First-principles data

When rhombohedral GaInPdBa (space group R3m) is calculated with DFT (PBEsol), the phonon-limited resistivity at 300 K is 58.5 μΩ cm. When tetragonal ZrSc3As2 (space group P-4m2) (using the Sc3ZrSb2 cell parameters) is calculated with DFT (PBEsol), the phonon-limited resistivity at 300 K is 70.0 μΩ cm. When HfPd3 (space group Pm-3m) is calculated with r2SCAN meta-GGA, the phonon-limited resistivity at 300 K is 13.5 μΩ cm. When orthorhombic PtPdSi2 (space group Pmc2_1) is calculated with r2SCAN meta-GGA, the phonon-limited resistivity at 300 K is 20.5 μΩ cm. We ran r2SCAN meta-GGA on hexagonal Al3ZnLa3Si2 (space group P-62m) and found that its phonon-limited resistivity at 300 K is 96.2 μΩ cm. When rhombohedral InAu2Sr (space group R-3m) is calculated with r2SCAN meta-GGA, the phonon-limited resistivity at 300 K is 16.8 μΩ cm. We ran r2SCAN meta-GGA on hexagonal AlTaTiC (space group P-6m2) and found that its phonon-limited resistivity at 300 K is 20.8 μΩ cm. We ran DFT (PBEsol) on orthorhombic Mo4TaHf (space group Cmmm) (using the TiTaMo4 cell parameters) and found that its phonon-limited resistivity at 300 K is 4.8 μΩ cm.